Simulation summary

Calculations on BaPtPb₃ (#107) with HSE06 (remark: doubtful) yield a density of states N(E) averaged over approximately E_F ± 0.2 eV of 0.295 states/eV per atom.

Calculations on TiGa7 (Fm-3m) with MACE-MPA-0 (machine-learned potential) yield an atomic volume of 17.0 Å3/atom.